Task: estimate the HSE06 result for a complex of N on the O site and La on the Hf site (NO–LaHf) in m-HfO2 (charge -1, spin 1/2, on the O site with 4 Hf at a mean 2.20 Å, about C1 symmetry, nucleus: O with 2 Hf at 1.97 to 2.05 Å and 1 La at 2.23 Å, 4.45 Å from the atom with the most spin) (remark: this charge is never the stable one).
Answer: Np↑ − Np↓ in the atom's PAW sphere 0.014 electrons

Task: estimate the RPBE ΔSCF on r2SCAN+rVV10 geometries result for a C atom (in C2H6Al; bonded to 3 H and Al) of the adsorbed product of the step AlMe3 → AlMe2* + Me* on bare Rh(111) (coverage 1.01 per nm²) (remark: not checked against measurements; the product may have lower forms).
Answer: C 1s CLS (reference: C bonded to 3 H and Al in TMAl gas, WF of the adsorbate-free surface added) -0.95 eV

Task: estimate the HSE06-D3(BJ)//r2SCAN+rVV10 result for the etch step (*Ge)GeH3 + *Ge-H → *Ge + *Ge + GeH4(g) (GeH4 leaving, with a neighbour's H; once the site has reacted with 2 H2) on H-Ge(100) surface (2×1, 1 H on each dimer atom) (1.28 nm² cell) (remark: its k-points omit Γ, so the gap may be too wide).
Answer: calculated gap between the highest occupied and lowest unoccupied levels of the thin slab before reaction, including surface states 1.86 eV, slab valence band maximum (VBM) including surface states, relative to vacuum, before reaction -5.14 eV, lowest unoccupied orbital energy of the initial slab on the absolute vacuum scale -3.28 eV and calculated energy gap Eg of the thin slab with its surface states at the transition state 0.97 eV

Task: estimate the HSE06 on r2SCAN geometries result for a Ga atom (bonded to 4 O; to 5 O without the defect; 3.69 Å from the defect) at interstitial H (charge -1; as H on metal; nearest metals In at 1.9 Å, In at 2.0 Å, Ga at 3.0 Å, Ga at 3.2 Å and In at 3.4 Å) in amorphous In-Ga-Zn oxide (In:Ga:Zn = 2:3:1) (remark: such values missed their lab check; a learned potential made the glass; the structure isn't a minimum in HSE06; usually not the lowest form at this charge).
Answer: ⁷¹Ga quadrupole coupling C_Q (eQV_zz/h) -18.5 MHz

Q: What does r2SCAN with semicore states give for an In atom (bonded to 5 O at 2.09 to 2.25 Å) in amorphous indium gallium zinc oxide with an atomic ratio of In:Ga:Zn = 2:1:3 (defect-free, quenched sample 6) (remark: such values missed their lab check, which had only other elements; a learned potential made the glass)?
A: The ¹¹⁵In nuclear quadrupole coupling constant (C_Q) is 131 MHz.

Q: What does r2SCAN give for an extra Ir atom in organosilicate glass (SiCOH) with CH2 as a quarter of its bridges (charge 0, mean over cells) (remark: the glass is a bond-switching model)?
A: The Bader charge of Ir at the start of migration is -0.99 e, the total magnetisation at the starting point of the migration path is 1 μ_B, the distance from Ir to its nearest atom at the start of migration is 2.04 angstrom and the strain energy of the glass in the initial state of migration is 6.39 eV.

Q: What does PBEsol on HSE06 geometries give for Tc on the Ti site (TcTi) in rutile (TiO2) (charge +2, spin 1/2, about C2 symmetry, nucleus: O with 3 Ti at 1.90 to 2.04 Å, 3.57 Å from the atom with the most spin, mean of 2 alike) (remark: the sign means little, as η is near 1)?
A: The ¹⁷O quadrupolar coupling constant CQ is -1.23 MHz.

Task: estimate the HSE06-D3(BJ)//r2SCAN+rVV10 with a ωB97M-V cluster correction result for the etch step (*O)3Si(NH2) + HF(g) + HF(g) → (*O)2SiF(NH2) + *OH + HF(g) (HF breaking the Si-O back bond, with a second HF as the proton's relay) on α-cristobalite SiO2(101) with 4.9 NH2 per nm² (1.63 nm² cell) (remark: r2SCAN+rVV10 missed its lab check on barriers; a better way to the gas may need less; a higher saddle may lie on the way; the surface is metastable, as it has a lower form).
Answer: effective barrier (largest energy rise from an earlier to a later state along the pathway, including desorption) 1.76 eV

Q: What does HSE06 give for C on Si's site near the interface of nitrided SiO2 on the polar faces of 4H-SiC (1.9 Å into the amorphous SiO2 from interface 2, the C face, (000-1), of 4H-SiC against nitrided SiO2, at a site bonded to 4 O) (remark: one site in one model; includes a wider rearrangement of the stack; its rebonding leaves an atom further out short of a bond; involves a charge that breaks a bond of the interface's own; not converged with the cell's size; this method missed its lab check; includes rebonding)?
A: The E_opt(-1 → 0) above EV of 4H-SiC is 0.07 eV, the structural relaxation energy after vertical charging, q = -1 to q = 0 is 1.88 eV and the ΔQ between the relaxed geometries of charge states 0 and -1 is 21.8 amu^½ Å.

Task: estimate the r2SCAN on HSE06 geometries result for Li on Ga's site next to interstitial H in β-Ga2O3 (C2/m) (charge +1, spin 1, on the Ga site with 4 O at a mean 1.84 Å, about Cs symmetry, nucleus: Ga with 6 O at 1.93 to 2.07 Å, 2.0 Å from the atom with the most spin, mean of 2 alike) (remark: the isotropic part lacks core polarization; in a test radical the isotropic part was over 25% off the all-electron value).
Answer: gallium-69 contact hyperfine constant -30.7 MHz and anisotropic part (A∥ − a_iso)/2 of the ⁶⁹Ga hyperfine interaction -0.29 MHz

Q: What does HSE06 give for C on the O site (CO) in α-Al2O3 (R-3c, no. 167) (net spin 1 μB at charge -1 and 0 μB at charge -2, in a metastable form at charge -2) (remark: such values missed their lab check)?
A: The FWHM at 0 K of the luminescence from electron capture by a centre of charge -1 is 0.76 eV and the PL band width W(0 K) for hole capture by the -2 state is 0.77 eV.

Q: What does r2SCAN give for a Ga atom (with a share of the trapped electrons; neighbours O at 1.84, 1.91 and 1.95 Å; nearest metal Ga at 2.39 Å; 2.47 Å from the defect) at interstitial H (charge -1; as a hydroxyl; nearest metals Ga at 2.3 Å, Ga at 2.5 Å, Ga at 2.6 Å, Zn at 2.7 Å and Ga at 2.9 Å) in amorphous Ga-Zn oxide (Ga:Zn = 5:1) (remark: such values missed their lab check; a learned potential made the glass; metals trap two of the electrons)?
A: The ⁷¹Ga quadrupole coupling C_Q (eQV_zz/h) is -31.5 MHz and the quadrupolar asymmetry is 0.70.

Task: estimate the HSE06 result for a complex of a Ga vacancy defect and Hf on the In site (VGa–HfIn) in monoclinic InGaZnO4 (P2/m, no. 10) (with its cations ordered, on the In site with 6 O neighbours at a mean 2.19 Å, net spin 1 μB at charge -1 and 0 μB at charge -2) (remark: such values missed their lab check).
Answer: structural relaxation energy of the q = -1 state from the atomic positions of the q = -2 state 0.89 eV, Huang–Rhys factor in charge state -1, starting from the geometry of charge state -2 34, effective phonon energy ħΩ in charge state -1, along the -1/-2 configuration coordinate 21 meV, structural relaxation energy of the q = -2 state from the atomic positions of the q = -1 state 1.29 eV, Huang–Rhys factor in charge state -2, starting from the geometry of charge state -1 40 and effective phonon energy ħΩ in charge state -2, along the -1/-2 configuration coordinate 28 meV

Q: What does PBE0-D3(BJ)/SMD//B3LYP-D4 give for the reaction in which aqueous acid, as H3O⁺, hydrolyzes the Zr–N bond of a ZrF3-NHZr(OH)3 cluster mimicking an oxidized zirconium nitride surface (3 further explicit waters, etchant at 1 mol/L, hydrolysis) (remark: this method missed its lab check; the metal has fewer neighbors than in many solids, so may react far more easily than its film; the metal may hold too few waters; ωB97M-V's barriers on metals are below measured ones; forms with a further bridge, which can be much lower, were left out)?
A: The maximum Gibbs energy rise from the reactants or any minimum to a later transition state at 25 °C is 60.2 kJ mol⁻¹.

Task: estimate the RPBE ΔSCF on r2SCAN+rVV10 geometries result for a surface Co atom (bonded to 9 Co, and to Zn of the adsorbate; level with the adsorbate-free surface's top heavy atom; one of 3 alike) beside reacted ZnMe2 (split into CH3Zn (on Co) and CH3 (on Co)) on bare Co(0001) (coverage 1.19 per nm²) (remark: its lab check passed, but had no case like this; its calibration, in a metal, may not carry over; other products may be lower; about the mean of a spin-split line).
Answer: binding energy of the Co 2p3/2 photoemission line (zero at the Fermi level, calibrated using one measured line) 778.18 eV

Task: estimate the binary-encounter-Bethe (BEB) theory on G0W0 levels//ωB97X-D3(BJ) result for gaseous ZnEt (name: ethylzinc) (remark: this method missed its lab check).
Answer: peak electron-impact total ionization cross section (TICS) 9.78 Å²